DFT results

Ge, (F(i) + C(Ge)) complex, experimental lattice parameters, q = -1, point group C_2v | GGA-PBEsol (remark: the cell may be too small) | ⟨d(C–Ge)⟩ (defect C, 4 neighbors, 64-site cell, 1 k-point) 2.101 Å | ⟨d(F–Ge)⟩ (defect F, 2 neighbors, 64-site cell, 1 k-point) 2.163 Å